DFT results

orthorhombic Hf3N2Ti in Amm2, +2.4% uniaxial strain along [001]
functional: PBE
calculated energy gap: 0.00 eV